DFT results

[HSE06 ΔSCF on r²SCAN+rVV10 geometries] clean AlN(10-10) surface, Al atom (in CH3AlCl; bonded to C and Cl, and to 2 N and Al of the surface) of reacted AlMe2Cl (split into CH3AlCl (on Al and N) and CH3 (on Al)), adsorbate coverage of 1.08 per nm² (remark: its lab check passed, but had no case like this; its calibration, in a metal, may not carry over; other products may be lower): core-level Al 2p3/2 binding energy (from the vacuum level of the adsorbate-free surface, calibrated to one measured line) = 78.80 eV
[RPBE ΔSCF on r²SCAN+rVV10 geometries] clean NiAl(110) surface, surface Al atom (bonded to 6 Ni and 4 Al, and to C of the adsorbate; 0.1 Å below the adsorbate-free surface's top heavy atom; one of 2 alike) beside intact adsorbed C2H2, adsorbate coverage of 1.08 per nm² (remark: its lab check passed, but had no case like this; its calibration, in a metal, may not carry over): core-level Al 2p3/2 binding energy (from the Fermi level, calibrated to one measured line) = 72.40 eV
[PBEsol ΔSCF on r²SCAN+rVV10 geometries] bare RuAl(110), surface Al atom (bonded to 6 Ru and 3 Al, and to N, C and Co of the adsorbate; 0.2 Å below the adsorbate-free surface's top heavy atom) beside intact adsorbed Co(CO)3(NO), coverage 1.00 per nm² (remark: its lab check passed, but had no case like this; its calibration, in a metal, may not carry over; at best metastable, as a reacted form is lower): core-level Al 2p3/2 binding energy (from the Fermi level, calibrated to one measured line) = 72.42 eV
[HSE06 ΔSCF on r²SCAN+rVV10 geometries] Al₂O₃ (amorphous, 7.2 surface OH per nm²), surface Al atom (bonded to 4 O, and to O of the adsorbate; 1.8 Å below the adsorbate-free surface's top heavy atom) beside reacted CF3COOH (split into C2F3O2 (on Al) and H (on O)), adsorbate coverage of 0.90 per nm² (remark: its lab check passed, but had no case like this; one small patch, and a learned potential made the glass; the surface is metastable, as it has a lower form; its calibration, in a metal, may not carry over; other products may be lower): core-level Al 2p3/2 binding energy (from the vacuum level of the adsorbate-free surface, calibrated to one measured line) = 79.67 eV
[PBEsol ΔSCF on r²SCAN+rVV10 geometries] OH-terminated α-cristobalite SiO₂(101) bearing 4.9 single Si–OH groups per square nanometer, Al atom (in AlCl; bonded to Cl, and to 2 O and Si of the surface) of reacted AlCl (turned into AlClHO (with OH from the slab, on O and Si)), adsorbate coverage of 0.61 per nm² (remark: its lab check passed, but had no case like this; its calibration, in a metal, may not carry over; other products may be lower): core-level Al 2p3/2 binding energy (from the vacuum level of the adsorbate-free surface, calibrated to one measured line) = 79.98 eV
[PBEsol ΔSCF on r²SCAN+rVV10 geometries] bare Al(111) slab, surface Al atom (bonded to 9 Al; level with the surface's top heavy atom; one of 16 alike) (remark: its lab check passed, but had no case like this): core-level Al 2p3/2 binding energy (from the Fermi level, calibrated to one measured line) = 72.65 eV, core-level Al 2p3/2 binding-energy shift (relative to the substrate's own line) = 0.01 eV